Q: What does PW91 give for Li2TaNbO6 (R3)?
A: The enthalpy of mixing ΔH_mix from the R3c end members LiNbO3 and LiTaO3 is 3.034 meV atom⁻¹.